Computed values

## Na2LiLaCl6 (space group R3)
r²SCAN+rVV10 shifted to the HSE06 gap results
E_onset (direct absorption, α = 1/μm): 6.72 eV
calculated onset–gap separation (E_onset − E_gap): 0.14 eV
E_onset (direct absorption, α = 10/μm): 6.81 eV
α_direct at λ = 589 nm: 0.00 per μm
theoretical maximum power conversion efficiency of a 0.5 μm thick solar cell from direct absorption: 0.0 %

## Bi₂InO₆Sr (space group R3, no. 146)
DFT (r2SCAN) results
total spin moment (SOC included): 0.81 μB per formula unit

## TaCrNi14 (space group P4/mmm)
DFT (r2SCAN) results
Vzz(Ta): -4.18 ×10²¹ V/m²
η of the EFG at Ta: 0.00
magnitude of CQ(Ta): 320 MHz
Ta NQR frequency ν_NQR (highest line): 68.7 MHz
Vzz(Cr): 1.56 ×10²¹ V/m²
η of the EFG at Cr: 0.00

## Ag₂AuSb (space group I4/mmm, no. 139)
DFT (r2SCAN) results
L* (CIELAB colour): 87
a* coordinate in CIELAB color space: 1
yellowness (b*): 9
chroma (C*ab): 9

## As₂Ba₅OPt (space group Cmc2₁, no. 36)
r²SCAN+rVV10 results
rigidity modulus: 15.3 GPa
tensile modulus: 39.7 GPa
Poisson's ratio σ: 0.30
density: 6.01 g/cm³
bulk modulus under hydrostatic loading: 29.7 GPa
universal anisotropy: 1.5

## CoTeSe (space group P213)
r²SCAN + spin-orbit coupling results
orbital moment μL of Co for spins parallel to the a axis: 0.057 μ_B
orbital moment μL of Te for spins parallel to the a axis: 0.009 μ_B
orbital moment μL of Se for spins parallel to the a axis: 0.004 μ_B

## Au₂Cs₃I₇ (space group I4/mmm, no. 139)
r²SCAN+rVV10 results
Au-5d N(EF) per eV per Au atom: 0.21
I-5p N(EF) per eV per I atom: 0.17

## C₁₈H₂₀CuN₆O₁₄ (space group P-1, no. 2)
r²SCAN+rVV10 results
electron DOS effective mass: 4.5 mₑ
300 K effective density of conduction-band states NC: 2.4e+20 cm⁻³
energy difference from the first conduction band to the next with the same spin: 0.04 eV
energy separation to the opposite-spin conduction band minimum: 0.03 eV
density-of-states mass md* for holes: 14 mₑ
Nv at 300 K: 1.3e+21 cm⁻³

## Au₃Ba₃Zn₂ (space group Cmcm, no. 63)
DFT (r2SCAN) results
density of states at the Fermi level: 0.67 per eV per atom

## HKMnO₁₀P₃ (space group C2/c, no. 15)
hybrid DFT (HSE06) results
calculated smallest direct band-gap energy Eg,dir: 2.63 eV

## Na3NbO4 (space group C2/m)
DFT (r2SCAN) results
hydrostatic pressure coefficient of the energy gap: 24.0 meV/GPa
calculated volumetric deformation potential of the energy gap: -1.79 eV
calculated rate of change of the minimum vertical gap with the natural logarithm of volume: -1.81 eV
bulk modulus under hydrostatic loading: 74.8 GPa

## Ag₃Cl₄Cu (space group I-42m, no. 121)
r²SCAN+rVV10 results
average Bader charge of Ag: 0.60 e
average Bader charge of Cu: 0.66 e
average Bader charge of Cl: -0.61 e